First-principles data

When ZrSeHI [No. 160] is calculated with r2SCAN+D3(BJ), the E<sub>f</sub> is -1.24 eV per atom.

We ran r2SCAN meta-GGA on a neutral C interstitial in Zr4NbCN4 [Cm] (30-atom cell) (remark: doubtful: the cells may differ in a second way, such as a distortion that only some of them made, so their differences needn't come from the stated change) and found that its density of states N(E) averaged over approximately E<sub>F</sub> ± 0.4 eV is 0.288 states/eV per atom.

When the (001) surface plane of LiBa<sub>2</sub>AlS<sub>4</sub> [No. 11] (15.6 Å thick layer) is calculated with HSE06 hybrid DFT, the surface energy is 0.50 J/m2.

When the (11-20) surface plane of Ti<sub>4</sub>SiC<sub>2</sub>Sb [No. 187] (6.2 Å thick layer) is calculated with HSE06 hybrid DFT, the density of states N(E) averaged over approximately E<sub>F</sub> ± 0.2 eV is 0.320 states/eV per atom.

When a Hg substitutional on Cd (Hg<sub>Cd</sub>) (site 5 of 6) in Cd<sub>6</sub>SSe<sub>2</sub>Te<sub>3</sub> [No. 8] (1/18 substitution) is calculated with SG4 (remark: doubtful: it includes the strain energy of another functional's geometry), the energy of substitution is 0.78 eV.

When Ba<sub>2</sub>BiSb<sub>3</sub> [No. 12] is calculated with r2SCAN meta-GGA, the Debye temperature from elastic constants is 86.57 K.

We ran DFT (PBEsol) on Ta<sub>4</sub>Nb<sub>5</sub> [No. 139] and found that its computed electronic band gap is 0.00 eV.

We ran MS0 on a neutral La vacancy (V<sub>La</sub>) (site 3 of 3) in SrLa<sub>3</sub>Au<sub>4</sub> [No. 123] (32-atom host supercell, chemical potentials taken from the elemental phases) (remark: doubtful: it includes the strain energy of another functional's geometry) and found that its defect formation energy is 2.12 eV.

We ran DFT (PBEsol) on Te substituting for Hg in Cu2HgSiS4 [Pmn21] (1 in 4) (remark: doubtful: the moment doesn't fit the electron count, so bands are partly filled on this k-mesh) and found that its total spin moment m<sub>s</sub> of the cell is 1.614 μ_B and its maximum site-projected spin moment is 0.362 μ_B.

When the (010) surface plane of AgCuAl [No. 11] (4.4 Å thick layer) is calculated with vdW-DF-C09 (remark: doubtful), the density of states N(E) averaged over approximately E<sub>F</sub> ± 0.2 eV is 0.564 states/eV per atom.

When Rb<sub>2</sub>MgCl<sub>2</sub>I<sub>2</sub> [No. 139] is calculated with r2SCAN meta-GGA, the computed E<sub>g</sub>^dir is 4.233 eV.

We ran r2SCAN+rVV10 on an isolated sheet of SnZnSSe [No. 156] (2L) (remark: doubtful) and found that its electron band mass is 0.58 m0.

When an isolated sheet of FeRhSe<sub>2</sub> [No. 115] (3L) is calculated with r2SCAN+D3(BJ), the density of states N(E) averaged over approximately E<sub>F</sub> ± 0.2 eV is 0.412 states/eV per atom.

When a neutral Ca vacancy (V<sub>Ca</sub>) in Sr<sub>3</sub>CaZn<sub>2</sub> [No. 123] (24-atom host supercell, chemical potentials taken from the elemental phases) is calculated with r2SCAN+SOC, the defect formation energy is 1.02 eV.

When Pb substituting for Mg (13-fold site) in Mg6PtGa2 [P31m] (1 in 36) is calculated with HSE06 hybrid DFT, the density of states N(E) averaged over approximately E<sub>F</sub> ± 0.4 eV is 0.311 states/eV per atom.

We ran GFN1-xTB (tight binding) on O substituting for S (next to 1 Cd and 3 Mo) in Mo6CdS8 [R-3] (1 in 16) and found that its density of states N(E) averaged over approximately E<sub>F</sub> ± 0.4 eV is 0.791 states/eV per atom.

We ran r2SCAN+SOC on a Se substitutional on P (Se<sub>P</sub>) (next to 3 Pd) in La<sub>2</sub>PtPdP<sub>2</sub> [No. 187] (1/8 substitution) (remark: doubtful: it includes the strain energy of another functional's geometry) and found that its energy of substitution is -0.12 eV.

When the (100) surface plane of CaPt<sub>2</sub>GeSi [No. 129] (8.5 Å thick layer) is calculated with r2SCAN meta-GGA, the surface energy is 0.99 J/m2.

When the (10-10) surface of TiCu2 [P6/mmm] (14.5 Å film) is calculated with r2SCAN meta-GGA, the WF is 4.82 eV.

We ran r2SCAN meta-GGA on In<sub>2</sub>AlSb<sub>3</sub> [No. 36] and found that its density of states N(E) averaged over approximately E<sub>F</sub> ± 0.4 eV is 0.303 states/eV per atom.

We ran r2SCAN+SOC on the (100) surface plane of HfCuSiAs [No. 129] (3.6 Å thick layer) and found that its density of states N(E) averaged over approximately E<sub>F</sub> ± 0.2 eV is 0.344 states/eV per atom.

When Tl2TeCl2Br4 [C2/m] is calculated with mTASK, the electron band mass is 0.90 m0.

When Ca<sub>3</sub>PdCu [No. 11] is calculated with r2SCAN meta-GGA, the E<sub>f</sub> is -0.35 eV per atom.

We ran vdW-DF3-opt1 on a Nb substitutional on Sc (Nb<sub>Sc</sub>) in Sc<sub>2</sub>Zn<sub>3</sub>In<sub>3</sub> [No. 47] (1/8 substitution) (remark: doubtful: it includes the strain energy of another functional's geometry) and found that its energy of substitution is 1.04 eV.